Computed values

[SCAN+rVV10] In2Ga2As3Sb in Pmm2, neutral Ga vacancy (next to 4 As), 32-atom cell, from the pure elements (remark: doubtful: it includes the strain energy of another functional's geometry): E_form = 2.68 eV
[r²SCAN] monoclinic Li2CuRhO4 in P2/m, #10, neutral missing Li atom (6-fold site), 32-atom cell, from the pure elements (remark: doubtful): E_form = 3.57 eV
[r²SCAN] Mo8P5 in Pm, neutral Mo vacancy (site 3 of 8), 26-atom cell, Mo-rich: E_form = 1.63 eV
[r2SCAN+D4] orthorhombic ordered In0.6Ga0.4N in Imm2, #44, neutral Ga-on-In antisite defect (site 1 of 2), 30-atom cell, from the pure elements: E_form = -1.00 eV
[LDA] tetragonal Sc2NiGa in P4/mmm, #123, neutral Ni-on-Ga antisite defect, 32-atom cell, from the pure elements (remark: doubtful: it includes the strain energy of another functional's geometry): E_form = 0.86 eV
[MACE-MPA-0 (machine-learned potential)] Zr2NbSi2 in P4/mbm, neutral H interstitial, 30-atom cell, from the pure elements: E_form = -0.71 eV
[PBEsol] hexagonal Mg3Ir2RhIn3 in P-62m, #189, neutral interstitial B atom, 27-atom cell, from the pure elements: E_form = -0.66 eV
[r2SCAN+SOC] rhombohedral Ti3Pd4 in R-3, #148, neutral missing Pd atom (8-fold site), 28-atom cell, Ti-rich: E_form = 0.50 eV
[HSE06] InSbSe3, neutral Sb vacancy in a sheet, 35-atom cell, from the pure elements (remark: doubtful: it includes the strain energy of another functional's geometry): E_form = 2.09 eV
[PET-MAD-S 1.6 (machine-learned potential)] Sc3Cu7Zn2 in C2/m, neutral Cu vacancy (7-fold site), 36-atom cell, from the pure elements: E_form = 1.36 eV
[HSE06] Ra2MgMoO6 in Fm-3m, neutral Ra vacancy, 30-atom cell, from the pure elements (remark: doubtful: it includes the strain energy of another functional's geometry): E_form = 9.44 eV
[HSE06] ZnAs2 in I4122, neutral H interstitial, 24-atom cell, Zn-rich (remark: doubtful: it includes the strain energy of another functional's geometry): E_form = 1.52 eV
[r2SCAN+SOC] rhombohedral TiPd4Al3 in R-3m, #166, neutral missing Al atom (site 2 of 2), 32-atom cell, from the pure elements (remark: doubtful: it includes the strain energy of another functional's geometry): E_form = 2.08 eV
[r2SCAN+rVV10+SOC] monoclinic ScAg8Zn4 in C2/m, #12, neutral missing Ag atom (12-fold site), 26-atom cell, from the pure elements (remark: doubtful: it includes the strain energy of another functional's geometry): E_form = 0.97 eV
[r2SCAN+SOC] cubic Ag7Sn in Fm-3m, #225, neutral missing Ag atom (next to 10 Ag and 2 Sn), 32-atom cell, Ag-rich (remark: doubtful: it includes the strain energy of another functional's geometry): E_form = 0.68 eV
[PET-OMat-S+D3(BJ) (machine-learned potential)] trigonal ordered Sn0.8Ge0.2S0.8Se1.2 in P3m1, #156, neutral Se-on-Sn antisite defect (site 2 of 4), 45-atom cell, from the pure elements: E_form = 1.49 eV